orthorhombic F3 Li2 Rb1 [Immm] by LDA => E_f -3.20 eV/atom
tetragonal Cr1 Mo2 Pt8 W1 [I4/mmm] by BLYP => magnetic moment 0.08 μB per atom
trigonal Al1 Ga1 In1 N3 [P3m1], under an applied pressure of 2.5 GPa by r2SCANh => calculated electronic band gap 1.91 eV
half-Heusler ScPdBi by HSE06 => calculated electronic band gap 0.37 eV